Simulation summary

At the ωB97M-V//r²SCAN+rVV10 level, AlCl3 adsorbed on 4H-SiC(000-1), with one H on each top C atom (coverage 1.02 per nm², intact) (remark: not checked against measurements) shows an adsorption energy (against half a free Al2Cl6 molecule) of 0.16 eV.
According to rev-vdW-DF2//r²SCAN+rVV10, H₂O/α-Al₂O₃(0001), hydroxylated (terminal OH: 5.1 nm⁻², bridging OH: 5.1 nm⁻²) (associative (non-dissociative) adsorption at 0.73 nm⁻²) (remark: not checked against measurements) has an adsorption energy (negative if bound) of -0.95 eV.
At the DD-PBE0 level, oxygen vacancy in amorphous indium–gallium oxide (In:Ga atomic ratio 1:5) (180-atom cell, configuration 5, Fermi energy at the conduction band edge, ½O₂ reference) (remark: a learned potential made the glass; not checked against measurements; corrected for the glass's own relaxation) shows a formation energy at the most stable site (charge +2) of 4.03 eV and a formation energy at the most stable site (charge 0) of 2.58 eV.
At the rev-vdW-DF2//r²SCAN+rVV10 level, the etch step (*N)2(*NH)SiF + HF(g) + H2O(g) → (*N)2SiF2···*NH2 + H2O(g) (HF adding across the Si-N back bond (to *NH), with H2O as the proton's relay) on (0001) surface of β-Si₃N₄ terminated by F (6.0 nm⁻²) and NH (6.0 nm⁻²) (simulation cell of 1.50 nm²) (remark: not checked against measurements) shows a co-adsorption energy of both molecules before reaction (negative if bound) of -0.93 eV, a reaction energy (from the separated reactants to the separated products) of 0.23 eV, a reaction energy (from the separated reactants to the adsorbed products, before desorption) of -0.03 eV and a desorption energy of the gaseous product of 0.26 eV.
At the TASK on r²SCAN geometries level, SiGe (F-43m) with 6.25% of the Ge atoms replaced by Al (1.5×10²¹ cm⁻³) (atomically ordered alloy, neutral dopants on a regular lattice, r2SCAN cell of the dopant-free crystal, SOC off) (remark: the same calculation in HSE06 missed its lab check) shows an optical effective mass of the holes of 0.328 m_e and a unscreened plasma energy of 2.48 eV.
At the r²SCAN+rVV10 level, the reaction O-H* + MoCl5 → O-MoCl4* + HCl at a full inhibitor layer of butanethiol (bound by BuSH + OH* → C4H9S* + H2O; 3.0 per nm²), less one molecule per cell, on hydroxylated m-ZrO₂(1̄11) with 4.5 bridging OH/nm² (A = 1.33 nm² per cell) (remark: not checked against measurements) shows a reaction energy (from the separated reactants to the separated products) of -1.01 eV.
At the LAK on r²SCAN geometries level, a Zn atom (neighbours O at 1.86, 1.96 and 2.02 Å; nearest metal Zn at 2.99 Å; 2.1 Å from the defect) at an O vacancy (charge +1; the missing O was bonded to 1 Ga and 3 Zn; nearest metals Zn at 1.9 Å, Zn at 1.9 Å, Ga at 2.0 Å, Zn at 2.1 Å and Zn at 3.7 Å) in gallium zinc oxide (amorphous, 1 Ga per 1 Zn) (remark: not checked against measurements; a learned potential made the glass; the isotropic part lacks core polarization; this form is never the stable one in HSE06) shows an isotropic ⁶⁷Zn hyperfine coupling of 30.5 MHz, a principal ⁶⁷Zn hyperfine value (smallest in size) of 24.9 MHz, a principal ⁶⁷Zn hyperfine value (middle in size) of 27.0 MHz and a principal ⁶⁷Zn hyperfine value (largest in size) of 39.5 MHz.
At the a collision-limit estimate on r²SCAN-D4//PBE0-D3(BJ) level, the gas-phase reaction Zr(NH2)(OMe)3 → Zr(OMe)3 + NH2 (remark: not checked against measurements) shows a log10 of an upper bound on the high-pressure rate constant in s⁻¹ (200 °C) of -24.1, a log10 of an upper bound on the high-pressure rate constant in s⁻¹ (300 °C) of -16.7 and a log10 of an upper bound on the high-pressure rate constant in s⁻¹ (400 °C) of -11.5.
At the binary-encounter-Bethe (BEB) theory on Hartree-Fock orbitals with an ωB97M-V threshold level, gaseous GaMe(NH3) (name: ammine(methyl)gallium) (remark: not checked against measurements) shows a total electron-impact ionization cross section at 8 eV of 0.382 Å², a total electron-impact ionization cross section at 10 eV of 1.13 Å², a total electron-impact ionization cross section at 12 eV of 1.80 Å², a total electron-impact ionization cross section at 15 eV of 2.94 Å², a total electron-impact ionization cross section at 20 eV of 5.00 Å² and a total electron-impact ionization cross section at 30 eV of 7.74 Å².
According to ωB97X-D3(BJ), the MoO₂Br₂ + H₂O₂ → MoO₂(OOH)Br + HBr protolysis transition state in the gas phase (reaction path with spin multiplicity 1) has a Mo-Br distance (breaking bond) of 3.07 Å, a Mo-Br Mayer bond order (breaking bond) of 0.36, a H-O distance (breaking bond) of 1.26 Å, a H-O Mayer bond order (breaking bond) of 0.39, a Mo-O distance (forming bond) of 2.07 Å and a Mo-O Mayer bond order (forming bond) of 0.78.
According to HSE, interstitial tantalum in GeSi₃ in P4̄m2 (ordered alloy, elemental reference states for all atomic chemical potentials) (remark: a lower state may be missing; a hybrid suits this metal reservoir poorly; not checked against measurements) has a formation energy with Fermi level in mid gap of 3.16 eV, a most stable charge with Fermi level in mid gap of 1 e, a formation energy with Fermi level at valence band top (charge +2) of 2.43 eV, a formation energy with Fermi level at valence band top (charge +1) of 2.70 eV and a formation energy with Fermi level at valence band top (charge 0) of 3.20 eV.
According to r²SCAN, a Zn atom (bonded to 4 O at 1.92 to 2.10 Å) in amorphous In-Ga-Zn oxide (In:Ga:Zn = 4:2:3) (defect-free, quenched sample 2) (remark: such values missed their lab check; a learned potential made the glass) has a quadrupole coupling C_Q of ⁶⁷Zn of 27.6 MHz and a field-gradient asymmetry η of 0.65.
According to RPBE ΔSCF on r²SCAN+rVV10 geometries, an S atom (bonded to O and 2 Cl, and to Co of the surface) of intact adsorbed SOCl2 on (111)-oriented CoSi₂ with a bare surface ending in the atomic planes Si, Co, Si (adsorbed at an areal density of 0.91/nm²) (remark: not checked against measurements; at best metastable, as a reacted form is lower) has a core-level S 2p3/2 binding-energy shift (relative to S bonded to O and 2 Cl in gaseous SOCl2, after adding the adsorbate-free surface's work function) of -3.62 eV.
According to r²SCAN, interstitial carbon in c-silicon (charge -1, Cs symmetry, local vibrational mode: the 2nd highest of 2) has a harmonic wavenumber of 861 cm-1, a harmonic wavenumber (64-site cell, one k-point) of 852 cm-1, a harmonic wavenumber (¹³C in place of ¹²C at the defect's C) of 836 cm-1 and a harmonic wavenumber (³⁰Si in place of ²⁸Si at a Si 1.76 Å from the defect's C) of 856 cm-1.
At the TASK on r²SCAN geometries level, SiGe (space group F-43m) doped with 3.7×10²⁰ cm⁻³ P occupying 1.56% of the Ge sublattice (atomically ordered alloy, neutral dopants on a regular lattice, r2SCAN cell of the dopant-free crystal, SOC off) (remark: not checked against measurements) shows an energy of the conduction valley at L relative to the band edge (undoped host) of 0.541 eV and a change on doping in the energy of the conduction valley at L relative to the band edge of 0.032 eV.
According to r²SCAN+rVV10//rev-vdW-DF2, an adlayer of acac on Sc/Si-terminated ScSi(010) (axes c < a < b) (1.6 nm² cell, acac: acetylacetonate) (remark: not checked against measurements; the program warned about an electronic state) has a mean formation energy per adsorbate (3.8 per nm², against CH4(g), H2O(g) and H2(g)) of 3.12 eV.
At the rev-vdW-DF2 on r²SCAN+rVV10 geometries level, the reaction Si-O + NH3 → Si-NH2 + H-O of one molecule with one Si-O bond in amorphous phase of Si₄O₅N₂ (for one 1.65 Å Si–O bond selected for low transition-state energy, attacked Si coordinated by 2 O and 2 N, leaving O by 2 Si, Si–O–Si angle 91°) (remark: barely checked against measurements; a learned potential made the glass; probably about 0.2 eV too low, to judge by coupled cluster on molecules) shows a transition-state energy (relative to the free gas and the empty glass) of 0.43 eV and an activation barrier (from the molecule's lowest state beside the bond) of 0.54 eV.
At the LAK + Boltzmann transport with a constant mean free path level, IrSn4 in I41/acd (r2SCAN structure) (remark: the same calculation in r2SCAN missed its lab check) shows an ordinary weak-field Hall coefficient at 295 K (negative if electron-like) (field along a) of 5.13 ×10⁻¹⁰ m³/C, an ordinary weak-field Hall coefficient at 295 K (negative if electron-like) (field along c) of 2.82 ×10⁻¹⁰ m³/C and an ordinary weak-field Hall coefficient at 295 K (negative if electron-like) (averaged over directions) of 4.36 ×10⁻¹⁰ m³/C.
At the r²SCAN level, C replacing Si at the coincidence heterointerface of the tetragonal polymorph of MoSi₂, (110) face, and the Ti-terminated (111) face of TiN (one impurity atom per 0.71 nm², near-coincidence match of 4:9 surface cells, in-plane rotation 0.1°, misfit accommodated by straining TiN 0.9% and 0.6%) (remark: not checked against measurements; an idealized interface, with no sites tried inside the TiN; the conductor would break within itself first) shows a free-surface segregation energy from a substitutional site in bulk MoSi2 (negative if bound) (solute on the TiN fracture surface) of -2.71 eV.
According to LC-ωPBE-D3(BJ)/SMD//B3LYP-D4, the rupture of the Si–N linkage upon H₂F₃⁻ attack on Si(NH₂)₃–N(SiH₃)₂ (a molecular model of silicon nitride) in aqueous media (3 added explicit waters, c(etchant) = 1 mol/L, along the associative path) (remark: this method missed its lab check; probably overstates the barrier, as another protonated group would leave first; ωB97M-V's Si-N barriers are far below those from measured etch rates) has a Gibbs energy barrier at 25 °C (largest rise from the reactants or any minimum reached first, even off the path) of 77.4 kJ/mol and a log10 of the Eyring rate per bond in s⁻¹ (25 °C, 1 mol/L of etchant) of -0.8.
At the harmonic transition-state theory on optB88-vdW//rev-vdW-DF2 level, the elementary step RuO(CH₂CHCH₂)* + * → RuO* + CH₂CHCH₂* on Ru(0001) (remark: the same calculation in rev-vdW-DF2 missed its lab check on barriers) shows a log10 of the forward rate constant in s⁻¹ (200 °C) of 5.3, a log10 of the forward rate constant in s⁻¹ (300 °C) of 6.6, a log10 of the forward rate constant in s⁻¹ (400 °C) of 7.5 and a log10 of the backward rate constant in s⁻¹ (300 °C, per site at unit coverages) of 7.6.
At the GGA-PBEsol level, polar orthorhombic (Pca21) HfO2 with Y on 3.12% of the cation sites, Gd on 3.12% of the cation sites and compensating vacancies on 1.56% of the O sites (stress-free, one quasi-random Hf30YGdO63 cell, single domain, axis 1 the long one and 3 along the polarization as counted from fluorite) (remark: not checked against measurements) shows a piezoelectric constant e33 of -1.31 C/m², a piezoelectric constant e31 of -1.34 C/m², a piezoelectric constant e32 of -1.38 C/m², a piezoelectric constant e15 of -0.20 C/m² and a piezoelectric constant e24 of 0.64 C/m².
At the HSE level, missing O atom near the interface of amorphous SiO₂ with amorphous InGaZnO₄, atomistic model 2 (4.4 Å from interface 1 in a-SiO₂, coordinated by 2 Si) (remark: one site in one model) shows a net spin moment (charge state 0) of 0.00 μB and a shortest distance across the vacancy, Si-Si (charge state 0) of 2.49 Å.
At the transition-state theory on r²SCAN-D4//PBE0-D3(BJ) level, the gas-phase reaction Lu(OiPr)3 → Lu(OH)(OiPr)2 + propene (remark: not checked against measurements) shows a log10 of the high-pressure rate constant in s⁻¹ (200 °C) of -16.2, a log10 of the high-pressure rate constant in s⁻¹ (300 °C) of -11.2 and a log10 of the high-pressure rate constant in s⁻¹ (400 °C) of -7.6.